crystal & space group & functional & result \\
\hline
tetragonal KAu4Ga6 & I4/mmm & r2SCAN & K_0 68 GPa \\
tetragonal Lu5Y5Ni4Pt4Au2Sn2Bi4Sb4 & I-4 & HSE06 & theoretical smallest valence-to-conduction band separation at the same k-point 0.40 eV \\